DFT results

Within GGA-PBE, PtRbCsCl6 (F-43m, No. 216) is found to have an electron band mass of 0.94 mₑ.